Relaxed structures from a DFT study of Re on Hf's site in HfZrO4 (P21)

They can include metastable forms and reference structures, such as a clean host or a free molecule. Learned potentials proposed many of the starting structures, and made any amorphous part.

A periodic cell (Hf31O128ReZr32, charge -5), relaxed in r2SCAN:
192
Lattice="10.1016 -10.1551 -0.0009 -10.1016 -10.1551 0.0009 -10.097 0 -10.5312" pbc="T T T"
Hf -14.037 -10.104 -10.372
Hf -8.926 -10.105 -10.365
Re -18.941 -9.22 -10.364
Hf -13.967 -5.092 -10.362
Hf -13.943 -15.251 -10.349
Hf -8.925 -15.115 -10.327
Hf -3.85 -10.161 -10.345
Hf -8.884 -5.035 -10.329
O -2.879 -11.971 -9.854
O -7.906 -6.93 -9.854
O -7.945 -2.339 -9.873
O -12.969 -11.936 -9.838
O -7.913 -11.88 -9.847
O -12.903 -6.884 -9.828
O -2.826 -6.87 -9.809
O -7.582 -16.512 -9.612
O -5.254 -13.964 -9.388
O -10.315 -13.874 -9.312
O -15.407 -8.864 -9.28
O -5.262 -8.879 -9.339
O -10.296 -8.848 -9.323
O -10.307 -3.828 -9.319
O -5.229 -3.823 -9.328
O -10.244 -16.407 -9.157
O -15.354 -11.433 -9.162
O -0.483 -8.851 -9.164
O -0.308 -11.502 -9.074
O -10.311 -11.353 -9.145
O -5.263 -11.427 -9.117
O -5.223 -6.355 -9.125
O -10.271 -6.335 -9.126
O -5.057 -16.449 -9.046
O -12.979 -14.514 -8.595
O -2.866 -14.508 -8.6
O -7.945 -14.293 -8.595
O -13.017 -9.452 -8.62
O -7.951 -9.443 -8.589
O -8.023 -19.988 -8.522
O -2.975 -9.515 -8.549
O -8 -4.572 -8.5
Zr -8.855 -17.905 -8.342
Zr -13.968 -12.684 -8.078
Zr -3.88 -12.708 -8.075
Zr -8.942 -12.578 -8.059
Zr -8.899 -7.569 -8.066
Zr -3.831 -7.623 -8.076
Zr -8.92 -2.478 -8.142
Zr -13.962 -7.601 -8.036
Zr -6.357 -15.351 -7.853
Zr -11.241 -15.215 -7.72
Zr -16.347 -10.188 -7.72
Zr -1.157 -10.158 -7.707
Zr -11.3 -10.097 -7.731
Zr -6.219 -10.123 -7.723
Zr -6.221 -5.08 -7.722
Zr -11.259 -5.04 -7.738
O -7.169 -17.18 -7.195
O -12.259 -11.96 -7.199
O -7.23 -11.919 -7.167
O -7.165 -6.953 -7.186
O -12.237 -6.898 -7.184
O -2.159 -6.889 -7.183
O -7.158 -1.937 -7.193
O -2.201 -12.015 -7.148
O -4.907 -13.983 -6.719
O -9.917 -13.888 -6.66
O -9.915 -8.846 -6.684
O -9.906 -3.777 -6.663
O -4.849 -3.805 -6.665
O -14.945 -8.888 -6.635
O -4.867 -8.875 -6.649
O 0.226 -8.85 -6.61
O -14.936 -11.43 -6.468
O -9.922 -11.358 -6.475
O -4.862 -11.421 -6.469
O -9.881 -6.322 -6.458
O -4.832 -6.34 -6.466
O -4.863 -16.513 -6.433
O -9.99 -16.394 -6.387
O 0.183 -11.398 -6.441
O -7.268 -14.524 -5.985
O -2.194 -14.499 -5.957
O -12.301 -9.395 -5.966
O -2.2 -4.297 -5.96
O 2.894 -9.479 -5.924
O -7.242 -9.397 -5.942
O -2.204 -9.389 -5.95
O -7.206 -4.386 -5.921
Hf -6.233 -12.721 -5.475
Hf -6.233 -17.778 -5.44
Hf -11.271 -12.66 -5.439
Hf -1.161 -12.69 -5.444
Hf -11.245 -7.588 -5.422
Hf -6.208 -7.598 -5.418
Hf -1.142 -7.587 -5.439
Hf -6.227 -2.547 -5.439
Hf -8.941 -15.205 -5.078
Hf -3.891 -15.235 -5.123
Hf -13.989 -10.13 -5.096
Hf -8.916 -10.132 -5.085
Hf -3.869 -10.148 -5.098
Hf 1.156 -10.114 -5.104
Hf -8.913 -5.069 -5.074
Hf -3.856 -5.07 -5.094
O -2.838 -17.029 -4.569
O -7.907 -11.959 -4.58
O 2.196 -11.965 -4.581
O -2.826 -11.937 -4.556
O -7.892 -6.878 -4.556
O -2.833 -6.853 -4.556
O 2.193 -6.874 -4.574
O -2.85 -1.778 -4.569
O -5.24 -13.966 -4.093
O -0.185 -13.941 -4.061
O -10.273 -8.869 -4.105
O -5.235 -8.874 -4.057
O 4.852 -8.873 -4.05
O -5.229 -3.798 -4.064
O -0.212 -8.856 -4.034
O -0.207 -3.772 -4.039
O -0.18 -16.48 -3.856
O -10.298 -11.403 -3.918
O -5.213 -11.447 -3.905
O -0.169 -11.397 -3.852
O 4.863 -11.406 -3.87
O -5.229 -6.328 -3.884
O -5.21 -16.5 -3.85
O -0.167 -6.322 -3.819
O -2.902 -19.587 -3.356
O -2.885 -14.524 -3.352
O -7.953 -14.551 -3.318
O 2.167 -14.512 -3.338
O -7.939 -9.48 -3.298
O -2.905 -9.453 -3.329
O 2.145 -9.434 -3.34
O -2.886 -4.358 -3.336
Zr -3.833 -17.747 -2.782
Zr -3.855 -12.691 -2.813
Zr 1.201 -12.663 -2.799
Zr -8.934 -12.632 -2.759
Zr -3.885 -7.57 -2.762
Zr 1.188 -7.582 -2.789
Zr -3.877 -2.514 -2.797
Zr -8.878 -7.62 -2.717
Zr -6.228 -15.224 -2.482
Zr -1.163 -15.203 -2.462
Zr -11.291 -10.187 -2.472
Zr -6.19 -10.196 -2.473
Zr -1.191 -10.12 -2.463
Zr 3.873 -10.108 -2.472
Zr -6.194 -5.051 -2.44
Zr -1.175 -5.042 -2.427
O -7.118 -12.134 -1.997
O 2.932 -6.948 -1.956
O -2.149 -17.007 -1.912
O -2.138 -11.985 -1.943
O 2.887 -11.926 -1.938
O -7.119 -6.889 -1.94
O -2.118 -6.922 -1.932
O -2.204 -1.832 -1.909
O -10.05 -8.832 -1.534
O -4.843 -13.97 -1.418
O 0.158 -13.889 -1.404
O -4.854 -8.859 -1.391
O 0.186 -8.858 -1.397
O 5.233 -8.862 -1.406
O -4.875 -3.751 -1.409
O 0.225 -3.804 -1.371
O -9.948 -11.437 -1.313
O -4.767 -6.268 -1.263
O -4.829 -16.497 -1.196
O 0.259 -16.398 -1.214
O -4.78 -11.423 -1.245
O 0.195 -11.376 -1.195
O 5.224 -11.385 -1.202
O 0.227 -6.32 -1.177
O 2.81 -14.368 -0.762
O -2.198 -14.459 -0.689
O -7.065 -9.738 -0.702
O -2.202 -9.421 -0.686
O 2.852 -9.394 -0.703
O 7.872 -9.41 -0.704
O 2.949 -4.497 -0.679
O -2.177 -4.343 -0.694
Hf -1.064 -17.773 -0.172
Hf -6.223 -12.73 -0.199
Hf 3.87 -12.656 -0.166
Hf -1.192 -12.641 -0.176
Hf -6.556 -7.801 -0.162
Hf -1.156 -7.59 -0.168
Hf 3.895 -7.598 -0.177
Hf -1.097 -2.463 -0.146

A periodic cell (Hf31O128ReZr32, charge -4, atomic moments summing to 0.9 μB), relaxed in r2SCAN with forces of up to 0.36 eV/Å left:
192
Lattice="10.1016 -10.1551 -0.0009 -10.1016 -10.1551 0.0009 -10.097 0 -10.5312" pbc="T T T"
Hf -13.943 -15.249 -10.353
Hf -3.839 -10.157 -10.355
Hf -14.011 -10.12 -10.375
Hf -8.921 -10.102 -10.37
Hf -13.962 -5.085 -10.368
Hf -8.922 -15.111 -10.335
Re -18.934 -9.225 -10.312
Hf -8.887 -5.034 -10.338
O -2.872 -11.965 -9.855
O -7.908 -11.876 -9.851
O -7.902 -6.921 -9.862
O -7.934 -2.309 -9.861
O -12.967 -11.937 -9.843
O -12.91 -6.88 -9.834
O -2.812 -6.866 -9.819
O -7.575 -16.499 -9.613
O -5.254 -13.972 -9.394
O -10.315 -13.874 -9.317
O -15.39 -8.873 -9.294
O -5.254 -8.879 -9.348
O -10.292 -8.843 -9.328
O -10.31 -3.828 -9.326
O -5.229 -3.825 -9.331
O -10.241 -16.405 -9.169
O -15.355 -11.433 -9.158
O -10.308 -11.352 -9.152
O -0.48 -8.867 -9.168
O -5.09 -16.486 -9.08
O -0.299 -11.506 -9.068
O -5.256 -11.426 -9.124
O -5.214 -6.354 -9.129
O -10.273 -6.333 -9.137
O -12.979 -14.512 -8.601
O -2.88 -14.519 -8.608
O -7.947 -14.29 -8.6
O -2.973 -9.51 -8.557
O -13.009 -9.447 -8.619
O -7.947 -9.435 -8.599
O -7.99 -19.905 -8.522
O -8 -4.564 -8.508
Zr -8.858 -17.879 -8.312
Zr -13.964 -12.683 -8.077
Zr -3.883 -12.706 -8.078
Zr -8.941 -12.574 -8.062
Zr -8.897 -7.565 -8.075
Zr -3.824 -7.621 -8.081
Zr -8.921 -2.485 -8.139
Zr -13.955 -7.601 -8.043
Zr -6.355 -15.335 -7.858
Zr -11.261 -5.037 -7.75
Zr -11.245 -15.205 -7.722
Zr -16.323 -10.185 -7.709
Zr -1.162 -10.16 -7.71
Zr -11.291 -10.097 -7.737
Zr -6.219 -10.121 -7.733
Zr -6.218 -5.08 -7.727
O -7.177 -17.156 -7.19
O -12.257 -11.957 -7.202
O -2.205 -12.011 -7.152
O -7.231 -11.913 -7.172
O -12.235 -6.895 -7.196
O -7.163 -6.945 -7.194
O -2.154 -6.884 -7.189
O -7.167 -1.905 -7.189
O -4.91 -13.977 -6.724
O -9.919 -13.885 -6.663
O -4.866 -8.869 -6.658
O -9.911 -8.841 -6.686
O -9.91 -3.773 -6.666
O -4.851 -3.798 -6.669
O -14.939 -8.883 -6.641
O 0.228 -8.844 -6.619
O -4.858 -16.505 -6.451
O -14.934 -11.423 -6.469
O -9.921 -11.355 -6.478
O -4.862 -11.416 -6.469
O -9.883 -6.313 -6.472
O -4.835 -6.335 -6.46
O -9.975 -16.396 -6.406
O 0.182 -11.393 -6.442
O -7.27 -14.512 -5.993
O -2.195 -14.494 -5.967
O -12.296 -9.389 -5.971
O -7.239 -9.388 -5.957
O -2.202 -9.384 -5.955
O -2.202 -4.296 -5.964
O 2.897 -9.466 -5.926
O -7.213 -4.363 -5.937
Hf -6.24 -12.711 -5.478
Hf -6.226 -17.77 -5.443
Hf -11.27 -12.656 -5.442
Hf -1.17 -12.679 -5.446
Hf -11.254 -7.583 -5.441
Hf -6.205 -7.598 -5.43
Hf -1.142 -7.582 -5.447
Hf -6.222 -2.538 -5.44
Hf -8.94 -15.195 -5.083
Hf -3.892 -15.224 -5.132
Hf -13.978 -10.129 -5.092
Hf -8.912 -10.122 -5.095
Hf -3.87 -10.142 -5.104
Hf 1.162 -10.112 -5.107
Hf -3.859 -5.063 -5.094
Hf -8.923 -5.038 -5.104
O -2.837 -17.02 -4.578
O 2.198 -11.96 -4.581
O -7.904 -11.939 -4.575
O -2.833 -11.927 -4.558
O -7.893 -6.856 -4.574
O -2.837 -6.852 -4.559
O 2.201 -6.857 -4.575
O -2.851 -1.78 -4.571
O -5.242 -13.955 -4.099
O -0.191 -13.929 -4.068
O -5.232 -8.868 -4.063
O 4.862 -8.866 -4.054
O -10.276 -8.846 -4.097
O -5.24 -3.798 -4.064
O -0.206 -8.848 -4.043
O -0.206 -3.762 -4.041
O -5.206 -16.494 -3.862
O -0.183 -16.461 -3.882
O -10.297 -11.385 -3.918
O -5.22 -11.428 -3.896
O -0.169 -11.39 -3.856
O 4.868 -11.402 -3.869
O -5.233 -6.33 -3.861
O -0.169 -6.316 -3.829
O -2.888 -19.583 -3.358
O -2.889 -14.512 -3.359
O -7.944 -14.525 -3.325
O 2.154 -14.514 -3.348
O -7.934 -9.434 -3.332
O -2.899 -9.437 -3.335
O 2.151 -9.426 -3.345
O -2.888 -4.357 -3.338
Zr -3.826 -17.745 -2.788
Zr -3.865 -12.677 -2.813
Zr 1.199 -12.654 -2.802
Zr -8.936 -12.62 -2.761
Zr -8.914 -7.559 -2.812
Zr -3.874 -7.578 -2.775
Zr 1.191 -7.577 -2.797
Zr -3.872 -2.513 -2.795
Zr -6.229 -15.224 -2.491
Zr -1.176 -15.184 -2.465
Zr -11.269 -10.168 -2.455
Zr -6.207 -10.165 -2.478
Zr -1.185 -10.117 -2.47
Zr 3.875 -10.106 -2.474
Zr -6.222 -5.048 -2.445
Zr -1.17 -5.03 -2.434
O -7.147 -12.061 -1.968
O 2.933 -6.939 -1.961
O -2.128 -17.013 -1.923
O -2.148 -11.972 -1.942
O 2.891 -11.925 -1.942
O -7.201 -6.891 -1.909
O -2.143 -6.895 -1.923
O -2.203 -1.813 -1.911
O -9.967 -8.831 -1.511
O -4.848 -13.964 -1.425
O 0.154 -13.885 -1.409
O -4.829 -8.86 -1.392
O 5.244 -8.863 -1.412
O 0.186 -8.85 -1.404
O -4.871 -3.772 -1.419
O 0.224 -3.797 -1.373
O -9.949 -11.433 -1.312
O -4.822 -16.495 -1.203
O 0.266 -16.401 -1.231
O -4.807 -11.409 -1.236
O 0.197 -11.371 -1.202
O 5.23 -11.391 -1.204
O -4.859 -6.305 -1.207
O 0.222 -6.317 -1.187
O 2.807 -14.362 -0.769
O -2.199 -14.457 -0.698
O -7.103 -9.545 -0.733
O -2.19 -9.416 -0.69
O 2.856 -9.39 -0.709
O 7.895 -9.392 -0.708
O 2.941 -4.478 -0.692
O -2.183 -4.33 -0.7
Hf -1.057 -17.75 -0.174
Hf -6.222 -12.733 -0.199
Hf 3.871 -12.653 -0.172
Hf -1.186 -12.637 -0.18
Hf -1.154 -7.585 -0.169
Hf 3.898 -7.598 -0.184
Hf -6.393 -7.689 -0.143
Hf -1.096 -2.456 -0.149

A periodic cell (Hf15O64ReZr16, charge -1, atomic moments summing to 1.9 μB), relaxed in r2SCAN with forces of up to 0.15 eV/Å left:
96
Lattice="-0.0046 0 10.5321 10.0993 0 5.2652 -0.0023 10.1551 5.266" pbc="T T T"
O 2.148 0.719 2.025
Zr 1.152 2.533 2.446
Zr 3.868 0.005 2.81
O 2.875 3.219 3.343
O 0.158 1.278 3.871
O 5.217 1.268 3.885
O 0.166 6.359 3.886
O 0.174 3.821 4.069
O 2.846 0.725 4.601
O 7.848 0.729 4.577
O 2.851 5.755 4.58
Hf 3.844 2.531 5.109
Hf 1.157 0.005 5.44
Hf 6.191 0 5.457
Hf 1.154 5.075 5.452
O 2.175 8.142 5.95
O 2.168 3.267 5.961
O 7.225 3.254 5.977
O 4.821 1.27 6.49
O 9.846 1.27 6.496
O 4.846 6.324 6.476
O 4.848 3.798 6.69
O 2.114 0.691 7.212
O 7.162 0.687 7.215
O 2.119 5.728 7.227
O 7.186 5.771 7.205
Zr 1.138 2.544 7.747
Zr 6.207 2.53 7.747
Zr 6.216 7.611 7.746
Zr 1.181 7.593 7.763
Zr 8.904 0.022 8.066
Zr 3.847 5.061 8.086
Zr 8.902 5.088 8.079
O 2.873 3.221 8.621
O 7.919 3.242 8.614
O 2.881 8.317 8.62
O 7.939 8.295 8.615
O 0.006 1.387 8.997
O 5.211 6.337 9.139
O 5.186 1.257 9.153
O 0.159 6.36 9.159
O 0.176 3.845 9.347
O 0.175 8.898 9.338
O 5.234 8.878 9.342
O 5.213 3.795 9.354
O 7.864 0.74 9.829
O 2.823 5.821 9.845
O 7.883 5.807 9.844
O 2.799 0.698 9.881
Hf 3.825 2.51 10.384
Hf 8.911 2.544 10.366
Hf 3.854 7.617 10.38
Hf 8.93 7.638 10.363
Hf 1.143 5.095 10.726
Hf 6.206 5.067 10.713
O 2.194 3.318 11.249
O 7.227 3.267 11.24
O 2.173 8.346 11.243
O 7.233 8.347 11.24
O 4.825 1.262 11.75
O 9.882 1.265 11.688
O 4.831 6.341 11.734
O 9.868 6.341 11.754
O 9.878 3.808 11.941
O 4.837 8.881 11.947
O 9.897 8.858 11.946
O 4.855 3.798 11.952
O 7.175 0.708 12.461
O 2.124 5.794 12.482
O 7.177 5.776 12.466
Zr 6.213 2.543 13.02
Zr 6.214 7.623 13.002
Zr 1.155 7.652 13.036
Zr 8.902 0.016 13.339
Zr 3.83 5.06 13.332
Zr 8.89 5.092 13.348
Zr 3.805 10.15 13.373
O 7.888 3.288 13.899
O 2.901 8.284 13.877
O 7.932 8.315 13.878
O 5.217 6.327 14.392
O 5.209 3.8 14.617
O 0.192 8.934 14.617
O 5.242 8.875 14.604
O 7.874 5.83 15.118
Hf 8.925 2.509 15.625
Hf 3.886 7.569 15.618
Hf 8.905 7.627 15.64
Hf 6.212 5.047 15.977
Hf 6.194 10.152 15.981
Re 1.243 9.966 16.19
O 7.227 8.357 16.513
O 9.87 6.361 17.025
O 9.888 3.814 17.198
O 4.832 8.867 17.202
O 9.892 8.89 17.207

A periodic cell (Hf15O64ReZr16, charge -3), relaxed in r2SCAN with forces of up to 0.47 eV/Å left:
96
Lattice="-0.0046 0 10.5321 10.0993 0 5.2652 -0.0023 10.1551 5.266" pbc="T T T"
O 2.189 0.961 1.844
Zr 1.135 2.615 2.412
O 2.891 3.246 3.318
O 0.217 1.322 3.879
O 5.239 1.278 3.857
O 0.2 6.388 3.896
O 0.182 3.877 4.079
O 2.853 0.682 4.502
O 7.886 0.744 4.576
O 2.924 5.679 4.591
Hf 3.853 2.513 5.037
Hf 1.176 0.047 5.418
Hf 6.2 0.018 5.42
Hf 1.189 5.135 5.473
O 1.921 7.633 5.807
O 2.168 3.222 5.92
O 7.233 3.277 5.957
O 4.815 1.276 6.462
O 4.826 6.346 6.505
O 9.716 1.435 6.626
O 4.863 3.809 6.679
O 2.147 0.686 7.2
O 7.146 0.681 7.21
O 7.194 5.787 7.203
O 2.074 5.581 7.307
Zr 6.235 2.544 7.724
Zr 1.177 2.584 7.739
Zr 1.187 7.604 7.736
Zr 6.269 7.631 7.767
Zr 3.722 10.035 7.895
Zr 8.969 0.069 8.008
Zr 3.858 0.023 8.104
Zr 3.876 5.076 8.093
Zr 8.919 5.14 8.097
O 2.924 3.202 8.605
O 7.934 3.287 8.606
O 2.986 8.157 8.56
O 8.012 8.324 8.62
O 0.035 1.432 9.003
O 5.23 1.293 9.125
O 5.266 6.343 9.157
O 0.165 6.397 9.191
O 0.196 3.881 9.339
O 0.209 8.95 9.31
O 5.275 8.877 9.322
O 5.239 3.819 9.353
O 7.915 0.769 9.805
O 2.851 0.787 9.857
O 2.879 5.808 9.87
O 7.908 5.843 9.853
Hf 3.842 2.546 10.398
Hf 8.943 2.575 10.361
Hf 3.908 7.622 10.374
Hf 9.029 7.703 10.374
Hf 6.251 0.017 10.695
Hf 6.244 5.08 10.716
Hf 1.156 5.152 10.719
O 7.253 3.282 11.226
O 2.195 3.395 11.212
O 2.194 8.355 11.183
O 7.287 8.368 11.232
O 4.884 1.254 11.7
O 9.918 1.304 11.693
O 4.86 6.356 11.742
O 9.812 6.345 11.798
O 9.896 3.828 11.938
O 4.875 8.9 11.922
O 9.978 8.913 11.892
O 4.872 3.8 11.959
O 7.249 0.723 12.449
O 2.133 5.809 12.486
O 7.17 5.78 12.489
Zr 6.219 2.521 13.025
Zr 1.183 7.69 13.005
Zr 6.244 7.655 13.004
Zr 3.855 5.098 13.343
Zr 8.977 0.044 13.352
Zr 8.9 5.109 13.361
O 2.992 8.217 13.781
O 7.893 3.303 13.885
O 7.968 8.326 13.858
O 5.235 6.385 14.422
O 5.228 3.827 14.607
O 0.332 8.936 14.56
O 5.279 8.929 14.581
O 7.884 5.853 15.13
Hf 8.947 2.531 15.626
Hf 3.831 7.642 15.642
Hf 8.942 7.675 15.622
Hf 6.197 5.086 15.977
Re 1.75 9.662 16.279
O 7.283 8.375 16.512
O 9.885 6.433 17.043
O 9.902 3.925 17.181
O 4.956 8.841 17.187
O 9.925 8.943 17.168

A periodic cell (Hf15O64ReZr16, charge -3), relaxed in r2SCAN with forces of up to 0.47 eV/Å left:
96
Lattice="-0.0046 0 10.5321 10.0993 0 5.2652 -0.0023 10.1551 5.266" pbc="T T T"
O 2.203 0.901 1.857
Zr 1.149 2.599 2.398
O 2.896 3.235 3.295
O 5.201 1.264 3.776
O 0.212 1.309 3.859
O 0.192 6.356 3.882
O 0.182 3.85 4.072
O 2.856 0.685 4.529
O 7.858 0.758 4.556
O 2.945 5.611 4.623
Hf 3.862 2.527 5.041
Hf 1.176 0.031 5.415
Hf 6.18 0.024 5.431
Hf 1.181 5.102 5.467
O 1.968 7.672 5.772
O 2.163 3.196 5.931
O 7.247 3.289 5.965
O 4.915 1.359 6.361
O 4.852 6.355 6.508
O 9.762 1.395 6.579
O 4.86 3.837 6.677
O 2.131 0.633 7.232
O 7.168 0.676 7.209
O 7.204 5.798 7.198
O 2.09 5.617 7.281
Zr 6.189 2.503 7.711
Zr 1.198 7.616 7.7
Zr 1.185 2.571 7.751
Zr 6.268 7.638 7.761
Zr 3.776 10.099 7.93
Zr 8.97 0.062 7.993
Zr 3.88 5.098 8.088
Zr 8.906 5.098 8.079
O 2.964 8.223 8.55
O 2.92 3.262 8.599
O 7.931 3.26 8.591
O 8.011 8.328 8.614
O 0.013 1.418 8.985
O 5.165 1.25 9.126
O 0.173 6.399 9.155
O 5.263 6.364 9.16
O 5.264 3.83 9.336
O 0.197 3.868 9.333
O 0.208 8.945 9.289
O 5.273 8.888 9.323
O 7.905 0.766 9.794
O 7.908 5.841 9.839
O 2.714 0.984 9.903
O 2.879 5.83 9.867
Hf 8.936 2.56 10.347
Hf 3.872 2.614 10.394
Hf 3.903 7.658 10.384
Hf 9.011 7.683 10.36
Hf 6.245 0.019 10.684
Hf 1.16 5.139 10.697
Hf 6.248 5.103 10.714
O 7.257 3.296 11.218
O 2.202 3.398 11.217
O 2.164 8.333 11.177
O 7.277 8.361 11.227
O 4.882 1.28 11.675
O 9.921 1.293 11.678
O 4.854 6.376 11.739
O 9.829 6.343 11.772
O 9.994 8.914 11.849
O 4.877 3.829 11.949
O 9.907 3.821 11.941
O 4.842 8.94 11.936
O 7.245 0.73 12.427
O 2.102 5.755 12.482
O 7.176 5.798 12.475
Zr 6.224 2.538 13.012
Zr 1.154 7.632 12.976
Zr 6.208 7.684 12.985
Zr 8.959 0.041 13.331
Zr 3.842 5.109 13.342
Zr 8.899 5.112 13.346
O 3.027 7.978 13.73
Zr 3.629 10.042 13.656
O 7.958 8.333 13.846
O 7.896 3.31 13.877
O 5.257 6.356 14.425
O 0.339 8.907 14.547
O 5.244 3.811 14.596
O 5.263 8.881 14.609
O 7.902 5.842 15.123
Hf 8.94 2.522 15.62
Hf 3.867 7.574 15.634
Hf 8.934 7.67 15.598
Hf 6.217 5.07 15.975
Re 1.718 9.694 16.155
O 7.274 8.372 16.501
O 9.881 6.413 17.017
O 9.907 3.897 17.172
O 4.943 8.86 17.202
O 9.903 8.927 17.153

A periodic cell (Hf15O64ReZr16, atomic moments summing to 2.9 μB), relaxed in r2SCAN with forces of up to 0.11 eV/Å left:
96
Lattice="-0.0046 0 10.5321 10.0993 0 5.2652 -0.0023 10.1551 5.266" pbc="T T T"
O 2.138 0.687 1.854
Zr 1.158 2.546 2.432
Zr 3.875 0.012 2.778
O 2.896 3.228 3.321
O 5.236 1.273 3.849
O 0.196 6.368 3.85
O 0.209 1.282 3.897
O 0.201 3.828 4.051
O 2.852 0.732 4.528
O 7.898 0.746 4.559
O 2.866 5.81 4.553
Hf 3.871 2.545 5.078
Hf 1.172 0.019 5.43
Hf 6.224 0.01 5.423
Hf 1.186 5.088 5.429
O 2.226 8.328 5.947
O 2.206 3.287 5.962
O 7.257 3.27 5.965
O 4.843 1.276 6.446
O 4.878 6.347 6.444
O 9.775 1.354 6.586
O 4.878 3.808 6.664
O 2.157 0.71 7.175
O 7.156 0.67 7.204
O 2.167 5.803 7.176
O 7.222 5.795 7.176
Zr 6.238 2.54 7.728
Zr 1.177 2.55 7.747
Zr 1.175 7.627 7.747
Zr 6.251 7.632 7.714
Zr 8.926 0.046 8.049
Zr 3.873 5.084 8.049
Zr 8.93 5.101 8.053
O 2.899 3.239 8.603
O 7.946 3.259 8.602
O 2.901 8.323 8.579
O 7.979 8.326 8.585
O 5.203 1.271 9.122
O 0.191 6.358 9.121
O 5.243 6.353 9.103
O 0.18 1.293 9.156
O 0.203 3.828 9.32
O 5.246 3.811 9.327
O 0.202 8.905 9.307
O 5.254 8.895 9.3
O 2.848 0.696 9.819
O 7.899 0.76 9.812
O 2.86 5.82 9.813
O 7.911 5.824 9.824
Hf 3.888 7.616 10.34
Hf 8.938 7.63 10.34
Hf 3.872 2.543 10.361
Hf 8.939 2.559 10.355
Hf 6.227 0.013 10.689
Hf 1.179 5.092 10.691
Hf 6.231 5.077 10.685
O 2.204 3.289 11.221
O 7.256 3.281 11.225
O 2.209 8.361 11.204
O 7.256 8.352 11.202
O 4.85 1.272 11.723
O 9.897 1.291 11.744
O 4.863 6.348 11.708
O 9.91 6.372 11.724
O 4.874 3.805 11.925
O 9.924 3.826 11.925
O 4.869 8.883 11.903
O 9.949 8.924 11.871
O 7.209 0.705 12.444
O 2.165 5.792 12.44
O 7.208 5.779 12.443
Zr 6.245 2.547 12.996
Zr 1.201 7.633 12.969
Zr 6.252 7.63 12.97
Zr 8.936 0.035 13.337
Zr 3.865 5.075 13.311
Zr 8.916 5.09 13.323
Zr 3.865 10.153 13.3
O 2.928 8.297 13.847
O 7.977 8.306 13.832
O 7.942 3.257 13.869
O 5.244 6.346 14.372
O 5.242 3.814 14.59
O 0.244 8.909 14.57
O 5.28 8.888 14.565
O 7.909 5.821 15.091
Hf 8.951 2.535 15.639
Hf 3.936 7.6 15.583
Hf 8.93 7.63 15.613
Hf 6.241 5.062 15.96
Re 1.279 9.994 15.968
O 7.253 8.364 16.473
O 9.914 6.376 16.981
O 9.934 3.855 17.182
O 4.867 8.884 17.169
O 9.924 8.908 17.182
